{"formula": "Bi2CdSr2", "sg": "Cmc21", "xc": "r2SCAN+rVV10", "bulk modulus [GPa]": 31}
{"formula": "NiNbB", "sg": "Cmcm", "case": "(010) facet", "xc": "RPBE", "adsorption energy of O by RPBE [eV]": -0.88}
{"formula": "UCoO4", "sg": "Imma", "xc": "r2SCAN+U", "density [g/cm³]": 8.12, "energy above competing phases [meV/atom]": -22}
{"formula": "Pa2SiSe", "sg": "R-3m", "xc": "r2SCAN", "bulk modulus [GPa]": 114}
{"formula": "FeGa2Se4", "sg": "I-4", "xc": "r2SCAN+rVV10", "shear modulus [GPa]": 17, "Young's modulus [GPa]": 46}
{"formula": "RuVO5", "sg": "Cmc21", "xc": "r2SCAN+U", "density [g/cm³]": 3.68}
{"formula": "TiSrLi2O4", "sg": "I-42m", "xc": "r2SCANh", "formation energy [eV/atom]": -2.9}
{"formula": "ZrO2", "sg": "P42/nmc", "xc": "diffusion Monte Carlo on cohesion (with LDA's fixed nodes, against r2SCAN)", "correction by diffusion Monte Carlo to the cohesive energy [eV per atom]": 0.23}